Computed values

With TASK, we obtain for a (11-20)-cut slab of As2HfMg (thickness t ≈ 8 Å (ordered-cell indices), Sb substitution at the outermost As sites) an electron work function of 4.3 eV.

With HSE, we obtain for the (110) surface of Fe2Pt4Ni3 (C2/m) (10.2 Å film) a magnetic moment per atom of 1.3 μ_B/atom.

Calculations on v_Cd⁰ in CdMgTe6Zn4 (P3m1, No. 156) (vs. pure elements, 48 atoms/cell) with PET-OMat-S (machine-learned potential) yield a formation enthalpy of 1.8 eV.

Calculations on a sheet of NiCO5 (P1) (2 layers) with TASK (remark: doubtful: the run may have ended in a false, metastable or unconverged electronic or spin state) yield a largest on-site spin moment of 1.440 Bohr magnetons.

With rVV10, we obtain for a neutral Te vacancy (site 2 of 2) in TiTe2 (P63mc) (24-atom cell, Te-rich) a formation enthalpy of 2.5 eV.

Calculations on Ba2NiO6U (Fm-3m, No. 225) with TM yield a largest on-site spin moment of 1.564 Bohr magnetons.

Calculations on the (110) surface of ScPt2In (P4/mmm) (17.0 Å film) with LDA yield an electron work function of 4.3 eV.

With GGA-PBEsol, we obtain for CdLi4N2 (C2/m, No. 12) a strong optical absorption onset E_onset at 10 μm⁻¹ of 1.965 eV, a spectral reflectance at 589 nm of 32.65 %, a real refractive index (589 nm) of 3.509, a k at 589 nm of 0.714, a real refractive index (193 nm) of 1.520 and a k at 193 nm of 1.228.

With PBEsol+D3, we obtain for Al5GeIn2Sb6 (P1, No. 1) (distant dopant pair) (remark: doubtful: the cells may differ in a second way, such as a distortion that only some of them made, so their differences needn't come from the stated change) a theoretical widest gap in the density of states around EF of 0.758 eV.

Calculations on Ba_Ca in CaF2 (Fm-3m, No. 225) (25% Ba doping) with HSE yield a theoretical widest gap in the density of states around EF of 8.542 eV and a theoretical E_gap (HOMO-LUMO) of 8.542 eV. Experimentally, undoped CaF2 (fluorite, Fm-3m) has a band gap of 12.0 eV.

Calculations on an Ag2Cu4Ni(100) slab (I4mm, No. 107) (4.1 Å thick layer) with HSE (remark: doubtful) yield a DOS within ~0.2 eV of EF of 0.249 states/eV per atom and a DOS spin polarization near EF of -0.27 %.

With rev-vdW-DF2, we obtain for Ta_Hf in HfTe2 (P-3m1, No. 164) (11.1% Ta doping, -2.4% biaxial strain in the (0001) plane) a lattice parameter along the a axis of 3.841 angstrom, a lattice parameter c of 6.761 angstrom, a mean distance between the dopant and its 6 nearest neighbours of 2.824 angstrom and a volume change per atom of -0.297 %.

With HSE06+D3, we obtain for Se_S (site 3 of 3) in S6SnZr2 (P-3m1, No. 164) (substitution level 1/24) a theoretical widest gap in the density of states around EF of 1.676 eV and a theoretical E_gap (HOMO-LUMO) of 1.676 eV.

Calculations on Nb substituting for Ta in Ti2TaRu4Al (R3m) (1 in 4) with GGA-PBEsol yield a DOS within ~0.4 eV of EF of 0.186 states/eV per atom.

With GGA-PBEsol, we obtain for STe9Zn10 (Cm, No. 8) a Hill-averaged shear modulus GH of 24.70 GPa, an E_Hill of 63.95 GPa and an isotropic Poisson ratio (VRH) of 0.295.

Calculations on a Bi2CaSc(11-20) slab (R-3m, No. 166) (12.7 Å thick layer) with HSE yield an electron work function of 4.5 eV.